According to DFT-r2SCAN, Ir<sub>2</sub>NiPt in No. 25 has a mean atomic volume of 13.7 A^3/atom.
According to r2SCAN+U, La4Co3O10 in Fmm2 has a mean atomic volume of 12.2 A^3/atom.